CH3CH adsorbed on the ZrAl3(110) surface, D0₂₃ structure, Al-terminated by optB88-vdW//rev-vdW-DF2 (remark: the same calculation in rev-vdW-DF2 missed its lab check) -> formation energy (against CH4(g) and H2(g)) 1.04 eV
Ni(CH3CH(CH2)NC(CH3)NCH(CH3)CH3) adsorbed on Ni/Si-terminated NiSi(010) (axes b < a < c) by optB88-vdW//rev-vdW-DF2 (remark: the same calculation in rev-vdW-DF2 missed its lab check) -> formation energy (against Ni(s), CH4(g), NH3(g) and H2(g)) 3.91 eV
CH2OH adsorbed on Ir(111) precovered with 1.9 (Cp) per nm², 1.61 nm² cell by rev-vdW-DF2 (remark: this method missed its lab check on clean surfaces; the layer has a lower arrangement that the search missed) -> formation energy (against CH4(g), H2O(g) and H2(g)) 0.91 eV
CCHC(O)O/Pt(111) adsorption system by RPBE//rev-vdW-DF2 (remark: the same calculation in rev-vdW-DF2 missed its lab check) -> formation energy (against CH4(g), H2O(g) and H2(g)) 5.93 eV